* the gas-phase reaction SbH2Ph → SbH + C6H6: PBE0-D3(BJ) modulus of the imaginary harmonic frequency of the transition structure 870 1/cm, r‡(Sb···H), breaking 1.822 Å, r‡(Sb···C), breaking 2.267 Å, C-H distance of the forming bond at the TS 1.381 Å
* AlHCl* → AlCl* + H* on Ir(111): harmonic transition-state theory on r2SCAN+rVV10//rev-vdW-DF2 (remark: the same calculation in rev-vdW-DF2 missed its lab check on barriers; a bond is so stretched that an adsorbate may be little more than its pieces) log10(k1/s⁻¹), forward step, T = 200 °C 11.7, log10(k1/s⁻¹), forward step, T = 300 °C 12.0, log10(k1/s⁻¹), forward step, T = 400 °C 12.2
* reactant complex of the gas-phase ligand exchange AlCl3 + Al(N(CH3)2)3 → Al(N(CH3)2)Cl2 + Al(N(CH3)2)2Cl, total electron spin 0: r2SCAN-D4//ωB97X-D3(BJ) (remark: not checked against measurements) enthalpy at 298 K with respect to the infinitely separated reactants -44.4 kJ/mol
* gaseous AlH2(nBu), name: butyldihydridoaluminium: PBE0-D3(BJ)//ωB97X-D3(BJ) (remark: not checked against measurements) EA_adiab 0.30 eV, first VDE of the corresponding monoanion 0.99 eV
* reaction Mo(N(CH3)2)2* → Mo(CH3NCH2)(N(CH3)2)* + H* on Mo/N-terminated β-Mo2N(001): rev-vdW-DF2 (remark: this method missed its lab check; the barrier may be too low, as DFT didn't follow the whole path) Ea from the adsorbed reactant 0.62 eV
* the reaction cyclo[CH2CH2CH2CH2CH2CH2CH2CH2]* → cyclo[CH2CH2CH2CH2CH2CH2CH2CH]* + H* on Al-terminated θ-CuAl2(001): optB88-vdW//rev-vdW-DF2 (remark: the same calculation in rev-vdW-DF2 missed its lab check) Ea from the adsorbed reactant 1.49 eV, Ea,app (from the gas-phase reactant) 0.83 eV
* H2O impurity (one molecule, intact or as two OH) in amorphous 3:1:1 In-Ga-Zn oxide, at a site beside a void where it rests at charge 0 as two hydroxyls, with O bonded to Zn at 2.05 Å, In at 2.10 Å, In at 2.53 Å, and O bonded to In at 2.19 Å, In at 2.22 Å, In at 2.33 Å, Fermi level at the conduction band minimum, against water vapour: HSE06 (relaxed in HSE06) (remark: a learned potential made the glass; not checked against measurements, and a related check on crystals missed; without dispersion; one site in one model) charged-state formation energy (q = 0) -0.70 eV
* diamond cubic silicon (Fd-3m, #227), Al at a substitutional site neighboring B at a substitutional site (Al_Si–B_Si), charge -1, spin 1/2, about C3v symmetry, nucleus: Al with 1 B at 2.28 Å and 3 Si at 2.46 Å, part of the defect, 2.28 Å from the atom with the most spin: DD-PBE0 on HSE06 geometries (remark: probably depends on the cell's size; the isotropic part lacks core polarization) isotropic hyperfine parameter a for ²⁷Al 17.2 MHz, axial part b of the aluminum-27 hyperfine interaction (A∥ = A_iso + 2b) 13.2 MHz
* hexagonal molybdenum phosphide (P-6m2, #187), substrate-free layer, 1.75 nm thick, parallel to the (0001) plane, 11 atomic layers thick, P-terminated top and bottom, current in the [11-20] direction at 300 K: PBEsol on rescaled r2SCAN geometries (remark: not checked against measurements) conductance per unit width in the ballistic limit (Fermi energy shifted by -0.2 eV) 8.96 G₀/nm, conductance per unit width in the ballistic limit (Fermi energy shifted by -0.1 eV) 9.58 G₀/nm, conductance per unit width in the ballistic limit (Fermi energy shifted by +0.1 eV) 14.1 G₀/nm, conductance per unit width in the ballistic limit (Fermi energy shifted by +0.2 eV) 12.9 G₀/nm
* non-crystalline In-Ga oxide of metal composition In:Ga = 3:1, O atom (neighbours In at 2.10 Å (which has 6 O), In at 2.13 Å (5 O), In at 2.20 Å (6 O), In at 2.48 Å (6 O); 2.49 Å from the defect) at interstitial H (charge -1; as H on metal; nearest metals In at 1.8 Å, In at 2.0 Å, Ga at 2.8 Å, In at 3.0 Å and Ga at 3.7 Å): r²SCAN (remark: such values missed their lab check; a learned potential made the glass; usually not the lowest form at this charge) ¹⁷O QCC (C_Q) 3.19 MHz, electric field gradient asymmetry parameter 0.65
* cubic ruthenium monosilicide (Pm-3m, #221), substrate-free layer, 1.02 nm thick, parallel to the (100) plane, 7 atomic layers thick, Si-terminated top and bottom, current in the [011] direction at 300 K: RPBE on rescaled r2SCAN geometries (remark: not checked against measurements; functionals differ widely on its moments) Sharvin conductance per unit width 10.6 G₀/nm, ballistic conductance per unit cross-sectional area 0.798 ×10¹⁵ S/m², ballistic G/A as a fraction of the bulk value 1.81, bulk-normalized conductivity (CRTA, same τ as bulk) 0.887
* reaction Zr(Cp)* → Zr(cyclo[CCHCHCHCH])* + H* on Si-terminated ZrSi2(021) (axes c < a < b): rev-vdW-DF2 d(C–H) at the transition state for the bond being cleaved 2.03 Å, modulus of the imaginary harmonic frequency of the transition structure on a rigid slab 148 1/cm, Q_ads^TS (Bader, net) -0.12 e, ZPE correction to the forward barrier -0.15 eV
* the gas-phase dissociative ionization e⁻ + CHF2 → CHF + F⁺ + 2 e⁻: PBE0-D3(BJ)//ωB97X-D3(BJ) (remark: not checked against measurements) thermochemical reaction threshold ΔE(0 K) 22.53 eV
* SO2 adsorbed on α-cristobalite SiO2(101) with 2.4 OSiMe3 and 2.4 OH per nm², coverage 0.61 per nm², reacted: CH3SO2 (with CH3 from the surface, on Si): r2SCAN+rVV10 (remark: not checked against measurements; one of several forms of this termination; other products may be lower) energy change on reactive adsorption of the gas-phase molecule (negative if exothermic) -1.30 eV
* Ru(0001) (clean surface), surface Ru atom (bonded to 9 Ru, and to N of the adsorbate; 0.1 Å above the adsorbate-free surface's top heavy atom) beside reacted SiH2(NHtBu)2 (split into C8H21N2Si (on Ru) and H (on Ru)), areal coverage of 0.63 per square nanometer: r2SCAN+rVV10 (remark: other products may be lower) smallest bond length d(Ru–Ru) 2.61 Å, longest Ru–Ru bond 2.78 Å, ruthenium–nitrogen bond distance to the adsorbate 2.25 Å
* a-Si3N4 with an areal density of 4.3 per nm² for NH2 and 4.3 per nm² for NH, reaction [C4H7O2]* + Hf(NMe2)4 → NMe2* + [C4H7O2]Hf(NMe2)3 (Hf(NMe2)4 = tetrakis(dimethylamido)hafnium) at a full inhibitor layer of butanoic acid (bound by nPrCOOH + NH2* → C4H7O2* + NH3; 4.3 per nm²), less one molecule per cell,, supercell area of 1.16 nm²: HSE06-D3(BJ)//r2SCAN+rVV10 (remark: not checked against measurements; its edge-sharing tetrahedra may be unusually reactive; one patch of a glass that a learned potential made; the slab has a lower form) reaction energy with the products still adsorbed, referenced to the separated reactants -1.28 eV, reaction energy including product desorption, relative to the separated reactants -0.39 eV
* amorphous HfO2 with 6.7 OH per nm², reaction Hf(NMe2)4 → HfC8H24N4(H)* (in which the surface's O-H bond parts, with what it took from the surface in brackets; Hf(NMe2)4 = tetrakis(dimethylamido)hafnium) at a full inhibitor layer of (diethylamino)trimethylsilane (bound by SiMe3(NEt2) + H* → SiC3H9* + C4H11N; 2.5 per nm²), less one molecule per cell,, 1.19 nm² cell: optB88-vdW//r2SCAN+rVV10 (remark: not checked against measurements; one patch of a glass that a learned potential made) transition-state level, with the zero of energy at the separated reactants -0.93 eV, energy barrier with respect to the adsorbed state 0.40 eV, ETS(inhibited) − ETS(uninhibited), each at its best site 1.34 eV
* bcc Mo(110) / Al3-terminated C15 Al2La(111) junction, bottom-up, matched 12:3 in-plane cells, ≤ 2.7% lattice strain, aligned close-packed directions: r2SCAN + Landauer transport (remark: this method missed its lab check on sharp joins of pure metals; an idealized interface) specific resistance 2.76 fΩ m², electron reflection coefficient R (mean), bottom Mo side incidence 79.4 %, ⟨R⟩ from the top Al2La side 49.2 %, Landauer conductance per unit area 0.2330 ×10¹⁵ S/m²
* cubic silicon carbide (F-43m, #216), CTB on (111), rotation twin, repeat distance 35 Å along the normal: TASK on r2SCAN geometries (remark: not checked against measurements; a shift away from the gap comes only from the repetition; not converged with the faults' spacing) calculated bandgap narrowing -0.051 eV, VBM shift relative to the perfect crystal 0.020 eV, E_CBM − E_CBM(perfect crystal) 0.071 eV
* one O atom filling a single Ni vacancy 3.8 Å beneath the Si-terminated (111) facet of NiSi2, optimized geometry has O off its nominal site: BEEF-vdW on rescaled rev-vdW-DF2 geometries (remark: the same calculation in rev-vdW-DF2 missed its lab check on pure metals) O-for-Ni replacement energy (reservoirs: gaseous H2O minus H2, ferromagnetic bulk Ni) 2.23 eV
* TiAl3-type Ga3Hf, single-crystalline, specularity parameter p = 0, average over crystal orientations: r2SCAN + spin-orbit coupling + a Boltzmann size-effect model (remark: not checked against measurements; its bulk resistivity comes from a calculation that missed its lab check) thin-film resistivity at 295 K and 5 nm thickness 25.5 uOhm cm, thin-film resistivity at 295 K and 10 nm thickness 18.8 uOhm cm, thin-film resistivity at 295 K and 20 nm thickness 15.2 uOhm cm, thin-film resistivity at 295 K and 50 nm thickness 12.9 uOhm cm
* Sc-doped, O-deficient tetragonal Hf0.5Zr0.5O2 (P42/nmc) with Sc on 6.25% of cation sites and compensating vacancies on 1.56% of O sites, coherent with the (111) plane of the polar phase at 0% biaxial strain, in its own most stable orientation, one SQS supercell (Hf15Zr15Sc2O63): LDA (remark: the same calculation in r2SCAN+rVV10 missed its lab check) average clamped static dielectric constant 43.7, out-of-plane static permittivity at fixed strain, fourfold axis about 55° from the film normal 41.7, smallest principal component of the clamped static dielectric tensor 20.5, second-largest principal static permittivity at constant strain 54.6, highest principal component of the static clamped-strain permittivity 55.9
* Ge_In-H complex near the a-HfO2/a-In3GaZn2O8 interface, within non-crystalline In3GaZn2O8, 3.3 Å from interface no. 1: HISS (remark: one site in one model; shallow levels aren't counted; its depth differs with its charge) stable charge state at the VBM of amorphous In3GaZn2O8 2 e, stable charge q with the Fermi energy at the amorphous In3GaZn2O8 conduction-band edge 0.00 e
* SiHCl2* → SiHCl* + Cl* on Mo(321): r2SCAN+rVV10//rev-vdW-DF2 (remark: not checked against measurements) ΔE of reaction with adsorbates at infinite separation -1.17 eV
* (Al,Ge):ZrO2, tetragonal P42/nmc, 6.25% Al plus 3.12% Ge cation-site substitution with compensating vacancies on 1.56% of O sites, zero stress, one Zr29Al2GeO63 special quasirandom structure (SQS): r2SCAN+rVV10 average Bader charge of Al 2.58 e, average Bader charge of Zr 2.69 e, average Bader charge of Ge 2.50 e, average Bader charge of O -1.36 e
* gas-phase reaction BF3(PMe3) → BF3 + PMe3: CCSD(T)//PBE0-D3(BJ) reaction enthalpy for bond cleavage at 298 K 57.1 kJ/mol
* non-crystalline In-Zn oxide of metal composition In:Zn = 1:1, O atom (neighbours Zn at 2.01 Å (which has 4 O), In at 2.12 Å (5 O), In at 2.24 Å (5 O)), pristine, quenched model 1: HSE06 ΔSCF on r2SCAN geometries (remark: not checked against measurements; a learned potential made the glass) O 1s core-level binding energy shift relative to the O average in the defect-free film -0.07 eV
* gaseous NbOBr, name: bromooxoniobium: ωB97M-V without VV10//ωB97X-D3(BJ) (remark: not checked against measurements) static isotropic electronic polarizability α_iso 11.6 Å^3
* zinc blende GeSi (F-43m, #216), P at the Ge position (P_Ge), dopant-favourable growth limit, (Δμ_P, Δμ_Ge) = (-0.36, 0) eV with respect to the elements: r2SCAN with HSE06 band edges (remark: not checked against measurements) formation energy (charge +1, Fermi level at VBM) 0.03 eV, midgap formation energy 0.57 eV
* gas-phase dissociative electron attachment e⁻ + MeCN → CN⁻ + CH3, parent molecule: acetonitrile: B2GP-PLYP-D3(BJ)//ωB97X-D3(BJ) (remark: not checked against measurements) thermochemical reaction threshold ΔE(0 K) 1.38 eV
* Y-doped monoclinic Hf0.5Zr0.5O2 (P21/c) with Y on 6.25% of cation sites and charge-compensating vacancies on 1.56% of O sites, coherent with the (001) plane of the polar phase at +2% biaxial strain, in its own most stable orientation, one SQS supercell (Hf15Zr15Y2O63): r2SCAN+rVV10 mean Born dynamical charge of Y 3.91 e, mean Born dynamical charge of Hf 5.14 e, mean Born dynamical charge of Zr 5.22 e, mean Born dynamical charge of O -2.59 e
* clean NiSi(010) with adsorbed NH2, face indexed in Pnma with b the shortest axis, 0.89 intact molecules per nm²: vdW-DF2 (remark: not checked against measurements; the thin slab distorts; the surface is metastable, as it has a lower form) E_ads (negative for stable adsorption) -3.07 eV